Computed values

With HISS, we obtain for N-decorated O vacancy near the interface of amorphous ZrO₂ on amorphous Al₂O₃ (0.1 Å deep in a-Al₂O₃, measured from interface 1) (remark: one site in one model; includes a wider rearrangement of the stack; a lower structure may be missing; not checked against measurements) an energy gain on capture of a free N atom (positive if bound) without change of the charge state +2 of 1.73 eV and an energy gain on capture of a free N atom (positive if bound), Fermi level at the centre of the a-ZrO₂ gap of 2.87 eV.
With ωB97M-V/SMD//B3LYP-D4, we obtain for the aqueous cleavage of the Zn-O bond of Zn(OH)(H2O)2-OGa(OH)2(H2O) (a cluster model of an oxide of In, Ga, Zn or Sn, such as IGZO or ITO) by HF2⁻ (3 further explicit waters, etchant at 1 mol/L, an alternative to the lowest path found, a path on which the metal first binds the new group) (remark: this method missed its lab check; the metal has fewer neighbors than in many solids, so may react far more easily than its film; the metal may hold too few waters; ωB97M-V's barriers on metals are below measured ones; forms with a further bridge, which can be much lower, were left out) a free energy of activation ΔG_act (25 °C, max. rise from reactants or any prior minimum) of 37.3 kJ/mol.